Calculated properties

With PBEsol ΔSCF on HSE06 geometries, we obtain for a Ga atom (bonded to 1 O at 1.87 Å and 3 N at 1.92 to 2.07 Å; 2.8 Å from the defect's centre; 1.6 Å into the GaN from the interface) at an N vacancy with added 2 H (charge 0; spin moment 1 μB; 0.3 Å into the amorphous SiO2 from the interface) in a stack of GaN(1$\bar{1}$00) with an overlayer of SiO$_2$ (remark: atoms' shifts narrowly missed their lab check; one small model of the interface; atoms move off their sites; a lower structure may be missing) an initial-state part of the Ga 2p shift (relative to the same atom without the defect) of -0.25 eV and a final-state (screening) part of the Ga 2p shift (relative to the same atom without the defect) of 0.08 eV. Calculations on decohesion at a (10$\bar{1}$0) layer of antimony atoms substituting for nitrogen in hexagonal AlN in P6$_3$mc (wurtzite (B4), planar density of Sb: 1.62 at./nm² (1 per 4 planar primitive cells), electrically neutral cell, cut through the 1.79 Å interlayer gap, termination: Al and N on both sides, Sb on the relaxed post-cleavage surface) with DFT-r2SCAN (remark: may depend on the slab's thickness; may be a surface state) yield a depth of the highest filled level below the vacuum level (of the face with Sb) of 4.83 eV. With r2SCAN+rVV10, we obtain for WF$_6$ adsorbate on α-quartz SiO$_2$(10$\bar{1}$0), vicinal silanol density 7.6 nm⁻² (intact molecule, surface coverage 0.76 nm^-2) a deformation energy of the surface of 0.01 eV, a deformation energy of the adsorbate of 0.00 eV, an interaction energy of the deformed adsorbate and surface of -0.39 eV and a nonlocal dispersion term of the adsorption energy of -0.23 eV. With DFT-PBEsol, we obtain for the band of the scissor of GeH2 bonded to Ge (mixed with the scissor of GeH2 bonded to two Ge; one mode per cell) at the reacting site after the step Ge2H6(g) → Ge2H5* + H* (at the two atoms of one dimer (bare Si and bare Ge)) on pristine Si(001)(2×1) (2.4 nm² surface cell) (remark: not checked against measurements; the product may have lower forms; rough, from few k-points) an infrared intensity (per cell, summed over both in-plane directions) of 210 km/mol. With a mean-field microkinetic model on r2SCAN+rVV10//rev-vdW-DF2 (worse than guessing on published processes), we obtain for the thermal Ir ALD process (precursor: (1,5-cyclooctadiene)(ethylcyclopentadienyl)iridium(I), reactant: O$_3$, substrate: Ir(100)) (doses: 10 Pa for 2 s then 100 Pa for 10 s, with 5 s purges, cod: 1,5-cyclooctadiene) (remark: this model missed its lab check; the model has no sink for the precursor's carbon, so any that stays limits growth; no sign that the precursor is stable) a highest temperature of the ALD window (scanned from 50 to 400 °C) of 400 °C. Calculations on solute Au atoms in trigonal V$_2$N in P$\bar{3}$1m (Δμ$_i$ ≤ 0 and vacancy E$_f$ ≥ 0 as the only bounds on the rich limits, no limits from other compounds) with optB86b-vdW on r2SCAN geometries (remark: the same calculation in r2SCAN missed its lab check; this route is in doubt) yield an equilibrium activation energy of diffusion by V vacancies, from its most stable site (V-rich) of 4.99 eV and an equilibrium activation energy of diffusion by V vacancies, from its most stable site (N-rich) of 3.34 eV. Calculations on the band of the bend of OH bonded to two Hf (the highest in wavenumber of 6 such; one mode per cell) at the reacting site before the step O-H* + O-HfCl3* → (O)2HfCl2* + HCl (earlier: HfCl4 binds at O-H and loses Cl as HCl) on a-HfO$_2$ with 6.7 surface OH sites per nm² (1.2 nm² surface cell) with DFT-PBEsol (remark: such values missed their lab check in r2SCAN+rVV10; one small patch, and a learned potential made the glass) yield a harmonic wavenumber of 1299 cm-1. With rev-vdW-DF2, we obtain for an ordered monolayer of the thiol C11H22S (R-SH → RS* + ½ H2, R = undec-10-enyl) on pristine Ag(111) (molecules packed at 5.56 per nm², 2 to a cell) (remark: this kind of calculation missed its lab check; without the metal adatoms that real thiolates bind; such changes were mostly too negative) a change in work function on coating of -0.34 eV. Calculations on substitutional hafnium on the aluminum site next to substitutional hafnium on the aluminum site in sapphire (Al$_2$O$_3$) (charge 0, spin 1, about Ci symmetry, nucleus: Al with 6 O at 1.83 to 1.99 Å, 2.9 Å from the atom with the most spin, mean of 2 alike) with DFT-HSE06 (remark: the ground state is unsure) yield a quadrupole coupling eQVzz/h of ²⁷Al of 2.28 MHz, a field-gradient asymmetry η of 0.33, a net spin on the atom (in its Voronoi cell) of 0.003 electrons, a net s spin on the atom (in its PAW sphere) of 0.001 electrons and a net d spin on the atom (in its PAW sphere) of 0.001 electrons. Calculations on the reaction N2H4* → 2 NH2* on Rh(211) precovered with 1.7 hfac per nm² (1.78 nm² cell, hfac: hexafluoroacetylacetonate) with harmonic transition-state theory on optB88-vdW//rev-vdW-DF2 (remark: the same calculation in rev-vdW-DF2 missed its lab check on clean surfaces' barriers; the layer has a lower arrangement that the search missed; the search may have missed a lower arrangement of the layer; any barrier to entering the layer is left out) yield a log10 of the reaction probability per collision from the gas (300 °C, if the layer doesn't block it) of 0.0. Calculations on the recoil ejection of Cu from the surface of clean Cu(110) + 16.7 Cl/nm² (outward kick perpendicular to the surface on the Cu atom (2 Cu-Cu plus 4 Cu-Cl surface bonds, 1.65 Å below the top atom), 0.72 nm² supercell at 0 K) with DFT-r2SCAN yield a mean length of its Cu-Cu bonds to the surface (before the kick) of 2.69 Å, a mean length of its Cu-Cl bonds to the surface (before the kick) of 2.34 Å, a Bader charge of the kicked Cu (before the kick) of 0.66 e, a mean Bader charge of the Cl bonded to it (before the kick) of -0.55 e and a mean Bader charge of the Cu bonded to it (before the kick) of 0.62 e. With LAK on r2SCAN geometries, we obtain for an In atom (bonded to 5 O; 3.94 Å from the defect) at an O vacancy (charge +2; the missing O was bonded to 2 In and 2 Zn; nearest metals Zn at 2.1 Å, Zn at 2.3 Å, In at 2.4 Å, In at 2.4 Å and Zn at 2.8 Å) in amorphous In-Zn oxide (In:Zn = 1:2) (remark: such values missed their lab check, which had only other elements; a learned potential made the glass; includes a lasting rearrangement of the glass) a quadrupole coupling C_Q of ¹¹⁵In of 163 MHz. With r2SCAN+rVV10//rev-vdW-DF2, we obtain for CH3CHOH adsorbed on Ru(0001) precovered with 1.9 chd per nm² (1.59 nm² cell, chd: 1,3-cyclohexadiene) (remark: the same calculation in rev-vdW-DF2 missed its lab check on clean surfaces) a formation energy (against CH4(g), H2O(g) and H2(g)) of 1.56 eV. Calculations on a Ga atom (bonded to 4 O at 1.80 to 1.88 Å) (the higher in coupling of 2 such) in In-Ga-O in the amorphous phase (In:Ga at. ratio 1:5) (pristine, quenched model 7) with r2SCAN with semicore states (remark: such values missed their lab check; a learned potential made the glass) yield a quadrupole coupling C_Q of ⁷¹Ga of -20.4 MHz. With PBEsol on rescaled r2SCAN geometries, we obtain for O at a vacancy trap on the Co sublattice of cubic CoSi$_2$ in Fm$\bar{3}$m (nearest neighbors of O: 2 Si) (remark: not checked against measurements) a binding energy of interstitial O to the vacancy (positive if they attract, without zero-point energy) of 1.14 eV and a binding energy of interstitial O to the vacancy (positive if they attract, with zero-point energy from r2SCAN) of 1.14 eV. Calculations on substitutional molybdenum on the silicon site in 4H-SiC (4H phase, k site of the Si sublattice, +1 charge state, spin moment 1 μ$_B$) with DFT-PBEsol (remark: rough, as its electronic state depends on the k-points; the force constants are rough; sensitive to a small gap between the defect's levels) yield an on-site force constant of Mo (softest direction) of 19.5 eV/Å², an on-site force constant of Mo (intermediate direction) of 24.1 eV/Å² and an on-site force constant of Mo (stiffest direction) of 33.3 eV/Å².